Simulation summary

Crystal  Case  Theory  Remark  Result
N vacancy in a stack of monoclinic HfO2(010) between TiN(001) electrodes with 3.7 more O per nm²  in the electrode's outer plane at interface 1, at a site bonded to 5 Ti, 9.4×10¹³ per cm²  DFT-HSE06  one site in one model; not checked against measurements  defect formation energy, EF set by the metal electrode, μ from the total energy of the N2 molecule 2.37 eV
N site occupied by O in a stack of amorphous HfO2 between two TaN(001) contacts  in the electrode's outer plane at interface 1, at a site bonded to 1 Hf + 5 Ta, 8.0×10¹³ per cm²  LAK  one site in one model; not checked against measurements  formation energy with EF at the electrode Fermi level, relative to O2 and N2 molecules -1.05 eV
Mg_Zr in the TiN(001)/m-ZrO2(010)/TiN(001) stack with 5.5 excess O per nm²  3.2 Å from the electrode's outer plane at interface 1, in the monoclinic ZrO2, at a site bonded to 7 O, 9.2×10¹³ per cm²  DFT-PBEsol  one site in one model; not checked against measurements  formation energy at the electrode's Fermi level (against hcp Mg and hcp Zr) 2.50 eV
C in place of O in the a-Al2O3 stack between Mo(110) electrodes, with an added 6.2 O/nm²  0.9 Å from the electrode's outer plane at interface 1, at a site bonded to 1 Al + 3 Mo, 8.9×10¹³ per cm²  DFT-PBEsol  one site in one model; the defect moves or rebonds away from this site; includes another atom's leaving its site; includes a wider rearrangement of the stack; not checked against measurements  ΔE_form (Fermi level of the electrode, bulk graphite and O2 molecule references) 3.17 eV
orthorhombic Hf0.5Zr0.5O2 MIM capacitor with (111)-oriented TiN electrodes, 5.6 added O atoms per nm² and one Hf replaced by Y  2.9 Å from the electrode's outer plane at interface 1, at a site bonded to 7 O, 6.3×10¹³ per cm²  DFT-r2SCAN  one site in one model; not checked against measurements  formation energy at the electrode's Fermi level (against hcp Y and hcp Hf) -1.68 eV